Computed values

wz-AlN:In,Lu with 4.17% In and 4.17% Lu as percentages of all cation sites, stress-free, one quasi-random Al44In2Lu2N48 cell, single domain by DFT-PBEsol (remark: not checked against measurements) → stiffness matrix element C11 350 GPa, stiffness matrix element C12 135 GPa, stiffness matrix element C13 110 GPa, stiffness matrix element C33 325 GPa, stiffness matrix element C44 102 GPa
gaseous MoO2(NH2)⁻, singlet, anion of: amidodioxomolybdenum by r²SCAN-D4//ωB97X-D3(BJ) → singlet–triplet electronic energy gap (E_T − E_S) 0.18 eV
PhSH adsorbed on TiN(111), with a full layer of NH in the places of the next N, coverage 1.08 per nm², intact by rev-vdW-DF2 (remark: not checked against measurements; an idealized termination) → E_ad (negative values indicate attraction to the surface) -0.52 eV
substitutional Ag at a top-layer Al site of the Al-terminated θ-CuAl2(001) surface by BEEF-vdW on rescaled rev-vdW-DF2 geometries (remark: the same calculation in rev-vdW-DF2 missed its lab check on pure metals) → substitutional energy of Ag at the Al site (μ_Ag and μ_Al from the pure solids) 0.08 eV, solute segregation energy (zero at the corresponding site 4.7 Å deep, negative where this site is more stable) -0.40 eV
solution-phase reaction HF + Si(OH)(NH2)2(OSiH3) → SiF(OH)(NH2)2 + SiH3(OH) (solvent: water), undissociated molecules at 1 mol/L in pure water, no explicit solvent by DLPNO-CCSD(T)/CBS//B3LYP-D4 plus ωB97M-V/SMD solvation (remark: checked against only a few measurements; the continuum hydrates HF too weakly) → reaction free energy at 25 °C -34.3 kJ mol⁻¹
GaN, defect pair of Fe substituting for Ga and a H interstitial, charge +1, spin 5/2, about C3v symmetry, nucleus: N with 1 Fe at 1.91 Å and 3 Ga at 1.95 to 1.99 Å, 1.91 Å from the atom with the most spin, mean of 3 alike by DD-PBE0 on HSE06 geometries → isotropic hyperfine parameter A_iso of ¹⁴N 3.83 MHz, dipolar hyperfine coupling T of ¹⁴N (A∥ = A_iso + 2T) 0.81 MHz, ¹⁴N quadrupole coupling constant e²qQ/h -0.86 MHz, integrated spin magnetization in the atom's Voronoi volume 0.209 electrons
Al(CH3CH(CH2)CH3) adsorbed on Al/Rh-terminated RhAl(110) by rev-vdW-DF2 → shortest Al-Rh distance (adsorbate Al, surface Rh) 2.46 angstrom, minimum Al-Al bond length between adsorbate and surface 2.91 angstrom, d(Al–C) in the adsorbate 1.97 angstrom, largest C-C bond length inside the adsorbate 1.54 angstrom
amorphous 4:2:3 indium-gallium-zinc oxide, Ga atom (bonded to 4 O; 3.65 Å from the defect) at an O vacancy holding one H (charge -1; as H on metal; the missing O was bonded to 2 In and 1 Ga; nearest metals Ga at 1.7 Å, In at 2.1 Å, Zn at 2.7 Å, In at 3.4 Å and Zn at 3.5 Å) by LAK on r²SCAN geometries (remark: such values missed their lab check; a learned potential made the glass; it may ionize in a larger cell; metals trap two of the electrons, and in HSE06 such forms are almost never as stable as charge +1; includes a lasting rearrangement of the glass) → quadrupole interaction constant C_Q of the ⁷¹Ga nucleus 15.9 MHz
gas-phase dissociative electron attachment e⁻ + TaCl4(OPh) → TaCl3(OPh) + Cl⁻ by r²SCAN-D4//ωB97X-D3(BJ) (remark: not checked against measurements) → thermodynamic threshold energy at 0 K 0.46 eV
gas-phase reaction Rh(CH2CHCHCH2)Cp → Rh(CH2CHCHCH2) + Cp by ωB97M-V//PBE0-D3(BJ) (remark: not checked against measurements; unsure, as CCSD(T) disagrees) → molar enthalpy of reaction at 298 K 422.1 kJ mol⁻¹
wz-GaN:Zn,Ta with 8.33% Zn and 4.17% Ta as percentages of all cation sites, stress-free, one quasi-random Ga42Zn4Ta2N48 cell by r²SCAN+rVV10 → mean Born effective charge of N, ⊥ c -2.65 e, average Born effective charge of N along the c axis -2.79 e
clean Mo(110) surface, reaction Ru(tmm)(CO)3 → Ru(tmm)(CO)2* + CO* (Ru(tmm)(CO)3 = tricarbonyl(trimethylenemethane)ruthenium) at a full inhibitor layer of acetic acid (bound by AcOH → C2H3O* + O* + ½ H2; 3.9 per nm²), less one molecule per cell,, 1.54 nm² cell by r²SCAN+rVV10 (remark: not checked against measurements; from a constrained structure, not a true saddle; the inhibitors move aside, over an unknown barrier; the top may be a constrained point on the way into the layer) → TS energy relative to separated reactants 0.74 eV, ΔE_TS, inhibited minus uninhibited surface, each at its best site 6.09 eV
CH3C(O)2CHC(CH2)O adsorbed on Ru(10-15) by rev-vdW-DF2 → net adsorbate charge (Bader partitioning of the electron density) -1.62 e, Δφ on adsorption at 1.35 nm² per adsorbate -0.25 eV, upper end of the adsorbate's harmonic vibrational spectrum 3089 cm^-1
In-Ga-O in the amorphous phase (In:Ga at. ratio 1:5), O atom (bonded to 1 In and 2 Ga; 2.93 Å from the defect) at interstitial H (charge -1; as a hydroxyl; nearest metals Ga at 2.5 Å, In at 2.5 Å, Ga at 2.5 Å, Ga at 2.8 Å and In at 2.9 Å) by DFT-r2SCAN (remark: not checked against measurements; a learned potential made the glass; metals trap two of the electrons, and in HSE06 such forms are almost never as stable as charge +1; without the cell's charged background, about 0.2 eV higher per unit of positive charge; with the core hole its sign may differ) → initial-state O 1s binding energy relative to the average for oxygen in the defect-free film -0.22 eV, initial-state O 1s core-level binding energy shift relative to the same atom in the defect-free structure 0.08 eV
B19 AuCd [Pmma, no. 51], r2SCAN structure, axes b < a < c by PBEsol + Boltzmann transport with a constant relaxation time (remark: the same calculation in r2SCAN missed its lab check on Hall coefficients for a constant mean free path; the mean Hall coefficient's sign depends on the scattering that is assumed) → ordinary low-field Hall coefficient R_H for B ∥ a at 295 K (negative for electrons) 0.095 ×10⁻¹⁰ m³/C, low-field ordinary Hall constant at 295 K for a field applied along the b direction (positive if hole-like) -0.246 ×10⁻¹⁰ m³/C, low-field ordinary Hall coeff. (295 K, B ∥ c, n-type negative) 0.053 ×10⁻¹⁰ m³/C, ordinary Hall coefficient R_0 in the weak-field limit at 295 K, averaged over directions (negative for electron-like carriers) -0.033 ×10⁻¹⁰ m³/C
the gas-phase dissociation ScOCl → ScCl + O by r²SCAN-D4//ωB97X-D3(BJ) (remark: not checked against measurements; a ground state's spin is unsure) → bond dissociation energy at 0 K 7.24 eV
single Ni-for-Ta substitution 1.3 Å under the terminating Al plane of Al3Ta(110) by rev-vdW-DF2 (remark: this method missed its lab check on pure metals) → substitution energy relative to bulk Ta and ferromagnetic bulk Ni 0.96 eV, solute segregation energy (zero at the corresponding site 4.0 Å deep, negative where this site is more stable) 0.15 eV
monoclinic HfO2(001) film on an amorphous SiO2 substrate, O atom (bonded to 1 Si at 1.65 Å and 2 Hf at 2.11 to 2.44 Å; 1.5 Å from the defect's centre; 0.3 Å into the monoclinic HfO2 from the interface) at an O vacancy (charge +2; 1.8 Å into the monoclinic HfO2 from the interface) in a stack by HSE06 ΔSCF (remark: atoms' shifts narrowly missed their lab check; one small model of the interface; atoms move off their sites) → O 1s chemical shift relative to the same atom in the absence of the defect 1.83 eV
SiCl2(CH3)2 on Cu(111) by r²SCAN+rVV10//rev-vdW-DF2 (remark: the same calculation in rev-vdW-DF2 missed its lab check) → adsorption energy, with more negative values meaning stronger binding -0.55 eV, energy of formation from CH4(g), SiH4(g), HCl(g) and H2(g) -2.05 eV
AlCl3 adsorption on clean Ia-3 Y2O3(111), coverage 0.52 per nm², reacted: split into AlCl2 (on O and Y) and Cl (on Y), 1 Al-Cl bond opened by HSE06-D3//r²SCAN+rVV10 (remark: not checked against measurements; counts from the monomer, though the vapour can be largely dimers; other products may be lower) → reactive adsorption energy relative to the gas-phase molecule (negative = exothermic) -4.76 eV
corundum (Al2O3), defect pair of C substituting for O and C substituting for O, charge -2, C1 symmetry by RPBE at r²SCAN's lattice → mean bond length d_C–Al over 3 bonds of the defect C whose shortest bond to Al is the longer of the two 1.914 angstrom, average C–Al bond length (3 bonds) for the defect C atom closer to its nearest Al 1.893 angstrom
fluorosilicate glass (SiOF) with 7% F (modelled as Si36F8O68), one Cl2 molecule, at one cell's bottleneck, in a ring of 12 Si and 12 O atoms, centred 2.47 Å from the nearest atom of the undisturbed glass, closest contact Cl to F 2.77 Å by transition-state theory on r²SCAN+rVV10 (remark: not checked against measurements; the glass is a bond-switching model; may hold only below about 10^4 Pa; uncertain by an order of magnitude or more; a real film may be far more permeable) → decadic logarithm of the gas permeability coefficient in mol·m⁻¹·s⁻¹·Pa⁻¹ for that cell at infinite dilution and 25 °C -22.9
amorphous 2:1:3 indium-gallium-zinc oxide, In atom (bonded to 6 O; 3.39 Å from the defect) at interstitial H (charge -1; as H on metal; nearest metals Zn at 1.6 Å, Zn at 1.7 Å, In at 2.9 Å, In at 3.1 Å and Zn at 3.3 Å) by HSE06 on r²SCAN geometries (remark: such values missed their lab check, which had only other elements; a learned potential made the glass; usually not the lowest form at this charge) → ¹¹⁵In quadrupolar coupling constant C_Q 98 MHz
4H-SiC, defect pair of As substituting for Si and a C-on-Si antisite, 4H polytype, charge +1, C1 symmetry, atom: the defect's C, with 4 C as neighbours by DFT-r2SCAN (remark: the defect has a further local mode, which wasn't calculated) → largest principal self-force constant with all other atoms frozen 21.9 eV/Å², middle eigenvalue of the on-site force-constant matrix with all other atoms held fixed 21.3 eV/Å², minimum principal value of the onsite force-constant tensor Φ_ii (all other atoms clamped) 21.0 eV/Å²
RuAl [Pm-3m], step along [1-11] on the (110) surface, unreconstructed, one layer high by DFT-PBEsol (remark: the same calculation in r2SCAN+rVV10 missed its lab check) → E_step per unit length (extrapolated to L → ∞ from terrace widths L = 6.1–13.4 Å) 159.3 meV/Å
amorphous 1:3:2 indium-gallium-zinc oxide, O atom (neighbours Ga at 1.84 Å (which has 4 O), Ga at 1.86 Å (5 O), Zn at 1.91 Å (5 O)), defect-free, quenched sample 3, 1 eV broadening, energy scale calibrated to ZnO's measured peak by r²SCAN with half a core hole (remark: such values missed their lab check; a learned potential made the glass) → oxygen K-edge photoabsorption onset (defined by σ reaching 0.25 Mb) 532.31 eV, center of gravity of the O K-edge absorption from 528 to 548 eV 539.45 eV, 1st peak energy in O K-XANES (of 3 peaks) 535.7 eV, E_peak (O K-edge XAS, 2nd of 3 peaks) 539.9 eV, O K-edge absorption peak energy (3rd of 3 peaks) 545.8 eV
InGaZnO4 [P2/m, no. 10], Se substituting for O, with its cations ordered, on the O site with 1 Ga + 3 In neighbours at a mean 2.15 Å, net spin 0 μB at charge +4 and 1 μB at charge +3 by DFT-r2SCAN (remark: it has rearranged away from the named sites; one charge is never the lowest (negative U); an unsure charge correction; such values missed their lab check) → effective phonon energy ħΩ in charge state +4, along the +4/+3 configuration coordinate 31 meV, effective phonon energy ħΩ in charge state +3, along the +4/+3 configuration coordinate 16 meV
one Ni atom on free-standing monolayer graphene with a single C vacancy at 6% biaxial stretching by rev-vdW-DF2 on r²SCAN+rVV10 geometries (remark: the same calculation in r2SCAN+rVV10 missed its lab check; the saddle is unconfirmed) → relative energy of the permeation transition state (reference: isolated atom) -6.98 eV, energy at the top of the pass-through path measured from the adatom state on the pristine monolayer -4.82 eV
polar orthorhombic (Pca21) HfO2 with Ba on 3.12% of the cation sites and compensating vacancies on 1.56% of the O sites, clamped to the polar phase's (001) plane at -2% biaxial strain, in its own lowest orientation, one quasi-random Hf31BaO63 cell by DFT-r2SCAN (remark: not checked against measurements) → ΔE vs. polar Pca21 film -22.2 meV per formula unit
vacuum-separated Hf0.5Zr0.5O2 (112) slab containing 8 cation planes and constructed from the tetragonal structure (space group P42/nmc), indexed on a 3.6 × 3.6 × 5.2 Å cell, Hf and Zr in alternate planes, with 2 × (O replaced by 2 F) on each face per 37 Å² cell by one-shot HSE06 on r²SCAN+rVV10 orbitals and geometries (remark: this method missed its lab check; the k-mesh can miss a band edge) → average bulk-referenced IP of the two surfaces 10.18 eV
amorphous 2:1:2 indium-gallium-zinc oxide, Zn atom (bonded to 4 O; 3.81 Å from the defect) at an O vacancy holding one H (charge -1; as H on metal; the missing O was bonded to 2 Ga and 1 Zn; nearest metals Zn at 1.7 Å, Ga at 1.8 Å, Ga at 2.6 Å, Zn at 2.9 Å and In at 3.2 Å) by DFT-r2SCAN (remark: such values missed their lab check; a learned potential made the glass; it may ionize in a larger cell; metals trap two of the electrons, and in HSE06 such forms are almost never as stable as charge +1; includes a lasting rearrangement of the glass) → C_Q (e²qQ/h) of ⁶⁷Zn -30.9 MHz, quadrupolar asymmetry parameter η_Q 0.61
one W atom on free-standing monolayer h-BN with a 21.8° tilt boundary of pentagons and heptagons, with N-N bonds by r²SCAN+rVV10 (remark: not checked against measurements; the highest hop lies on one face, not in the crossing; assumes that the spin changes freely) → out-of-plane migration barrier through the layer, starting at the deepest site 3.43 eV